| Compound | Symmetry | Functional | Cell volume per atom [Å3/atom] |
|---|---|---|---|
| CsCl-type nickel beryllide | - | PBE | 9 |
| F7 Na1 W1 | Cm | r2SCAN | 14 |